Simulation summary

## RP-phase Sr3Ti2O7 co-doped with 2 La at the Sr site and 2 Al at the Ti site per 2 f.u., lowest arrangement found, stress-free, space group P21/m, the ideal Ruddlesden-Popper cell's axes a ≤ b, single domain at 0 K and fixed strain
PBEsol results
remark: the same calculation in r2SCAN+rVV10 missed its lab check; its symmetry isn't settled
lowest principal value of the static dielectric constant κ: 19.9
intermediate principal static dielectric constant: 34.2
max. principal static k-value: 36.4

## a-SiO2 with a surface OH coverage of 4.1 per nm², reaction O-H* + HfCl4 → O-HfCl3* + HCl at a full inhibitor layer of 1,3-dimethylimidazol-2-ylidene (bound by IMe + H* → C5H9N2*; 0.7 per nm²), lateral cell area 1.45 nm², under 10 Pa of gas
transition-state theory on optB88-vdW//r2SCAN+rVV10 results
remark: not checked against measurements; one patch of a glass that a learned potential made; the slab has a lower form; with estimated vibrations
common logarithm of the net per-site reaction rate in s⁻¹ at 150 °C, competition from other reactions ignored: 3.6
common logarithm of the net per-site reaction rate in s⁻¹ at 250 °C, competition from other reactions ignored: 4.1
common logarithm of the net per-site reaction rate in s⁻¹ at 350 °C, competition from other reactions ignored: 4.1